| formula | symmetry | method | E_f [eV/atom] |
|---|---|---|---|
| As4 Ca1 Pd3 Sr2 | P-4m2 | DFT (r2SCAN) | -0.92 |